DFT results

crystal; space group; system; functional; remark; result
Fm-3m NaBr(100) on Pnma CuSbS2(001); -; -; r²SCAN+rVV10; -; "work of separation 0.257 J m⁻²; shortest nearest-neighbor distance across the interface 2.80 angstrom; interface dipole (ID) -0.417 eV"
SiO2(100) [P4_12_12]/LiF(100) junction; -; -; r²SCAN+rVV10 with HSE06 band edges; -; "valence-band edge of the film above that of the substrate 1.65 eV; conduction-band edge of the film above that of the substrate -2.65 eV"
MnAl(001) deposited on CaS(100), lattice match 2; -; -; r²SCAN+rVV10; -; "shortest nearest-neighbor distance across the interface 2.56 angstrom; interface dipole (ID) 1.38 eV"
AlGaCu2O4; P2/m, No. 10; partner: Ag(001), face: (1 0 1); r²SCAN+rVV10; -; "interfacial adhesion work W_adh with Ag(001) at the r²SCAN+rVV10 level 1.73 J m⁻²; ratio of work of adhesion to work of cohesion for the interface with Ag(001) (DFT, r2SCAN+rVV10) 0.68"
SrGeTeO6(11-22) deposited on CaMg2As2(0001); -; -; r²SCAN+rVV10; -; "work of separation 1.51 J m⁻²; shortest nearest-neighbor distance across the interface 1.93 angstrom; interface dipole (ID) 0.616 eV"
WS2/MoSSe vdW heterojunction; -; -; HSE06 with r²SCAN's spin-orbit shift; -; "theoretical E_g(bottom layer) 1.94 eV; theoretical E_g(top layer) 2.04 eV"
β-Ga1.75Al0.25O3/β-Ga1.25Al0.75O3 grown on β-Ga1.25Al0.75O3(−201); -; -; a dielectric-dependent hybrid + spin-orbit coupling; this method failed a lab check: barrier for holes; valence-band edge of the first layer above that of the second layer 0.117 eV
ML ZrSe2 on a MoSi2(110) electrode; -; -; r²SCAN+rVV10; -; "W_ad (unrelaxed) 0.904 J m⁻²; interfacial spacing 2.71 angstrom; work function Φ of the contact 4.10 eV; vacuum level shift on adding the 2D layer 0.970 eV"
Ti5Si3(10-10) deposited on AlSb(110); -; -; r²SCAN+rVV10; -; "shortest nearest-neighbor distance across the interface 2.47 angstrom; interface dipole (ID) -0.887 eV"
ScVO4(101) deposited on hexagonal BN(0001); -; -; r²SCAN+rVV10; -; "work of separation 0.421 J m⁻²; shortest nearest-neighbor distance across the interface 2.72 angstrom; interface dipole (ID) 0.498 eV"
BaMg2As2(0001)/La2Zr2O7(110) junction; -; -; r²SCAN+rVV10 with HSE06 band edges; -; "valence-band edge of the film above that of the substrate 3.44 eV; conduction-band edge of the film above that of the substrate -0.532 eV"
Cu(100) deposited on HfN(100); -; -; r²SCAN+rVV10; -; "work of separation 2.44 J m⁻²; shortest nearest-neighbor distance across the interface 2.32 angstrom; work function difference (film minus the substrate) 2.48 eV"